Computed values

Q: What does one-shot HSE06 on r2SCAN+rVV10 orbitals and geometries give for a free-standing (100) slab of polar orthorhombic (Pca21) ZrO₂ with 6 cation layers (polarization along c, H₂O adsorbed on both sides, 4 per side per 26 Å² surface cell) (remark: not checked against measurements)?
A: The E_rel w.r.t. monoclinic P21/c bulk and H₂O(g) at 0 K is -116.9 meV per cation and the E_rel of the parent crystal (reference: bulk monoclinic P21/c) is 62.4 meV per cation.